DFT results

r2SCAN+SOC gives the point defect Al_Y⁰ (next to 1 Al and 7 Zn) in AlY6Zn5 [#65] (36-atom cell, from the pure elements) (remark: doubtful: it includes the strain energy of another functional's geometry) an E_form of 0.8 eV.
PBEsol predicts that the point defect H_i⁰ in GeO4Si [#109] (48-atom cell, from the pure elements) (remark: doubtful: the cell isn't fully relaxed) has an E_form of 2.7 eV.
r2SCAN predicts that the point defect Cu_Ru⁰ (site 2 of 2) in Al6CuNi3Ru2 [#99] (48-atom cell, from the pure elements) (remark: doubtful) has an E_form of 0.5 eV.
r2SCAN+SOC gives the point defect Va_Pt⁰ (12-fold site) in GeInPt5 [#123] (28-atom cell, from the pure elements) an E_form of 0.6 eV.
PBEsol predicts that the point defect Va_Si⁰ in GeNi3PtSi3 [#146] (32-atom cell, from the pure elements) has an E_form of -0.7 eV.
r2SCAN+SOC predicts that a neutral Ta interstitial in Ta7NbN4 [P3m1] (48-atom cell, from the pure elements) (remark: doubtful: it includes the strain energy of another functional's geometry) has an E_form of 9.2 eV.
vdW-DF2 predicts that the point defect Si_Au⁰ in AuPd2Si4 [#166] (28-atom cell, from the pure elements) (remark: doubtful: it includes the strain energy of another functional's geometry) has an E_form of 0.5 eV.
SevenNet-0 (machine-learned potential) gives the point defect In_i⁰ in C2In3La9 [#164] (28-atom cell, from the pure elements) an E_form of 0.5 eV.
optB88-vdW predicts that a neutral Mg interstitial in Mg2In9Ga [P4/mmm] (24-atom cell, from the pure elements) (remark: doubtful: it includes the strain energy of another functional's geometry) has an E_form of 0.5 eV.
r2SCAN gives the point defect Va_Cu⁰ in AuCu4Zr [#216] (24-atom cell, from the pure elements) an E_form of 1.0 eV.
HSE06 gives the point defect Va_Zn⁰ (next to 4 Te) in MgSeTe3Zn3 [#8] (32-atom cell, from the pure elements) (remark: doubtful: it includes the strain energy of another functional's geometry) an E_form of 3.3 eV.
HSE06 predicts that the point defect Va_As⁰ (site 4 of 4) in Al2As3Ga2P [#8] (32-atom cell, from the pure elements) (remark: doubtful: it includes the strain energy of another functional's geometry) has an E_form of 4.3 eV.
LDA predicts that the point defect H_i⁰ in NbSi6Ti2 [#21] (36-atom cell, from the pure elements) (remark: doubtful: it includes the strain energy of another functional's geometry) has an E_form of -0.3 eV.
r2SCAN predicts that the point defect P_i⁰ in MnPPt5 [#123] (28-atom cell, from the pure elements) has an E_form of 2.1 eV.
HSE06 predicts that the point defect Va_Hf⁰ in Cu2Ge4HfTi [#99] (32-atom cell, from the pure elements) (remark: doubtful: it includes the strain energy of another functional's geometry) has an E_form of 3.8 eV.
PET-OMat-S (machine-learned potential) predicts that the point defect Va_Ti⁰ (next to 4 Au and 8 Ti) in AgAuTi4 [#123] (24-atom cell, from the pure elements) has an E_form of 2.7 eV.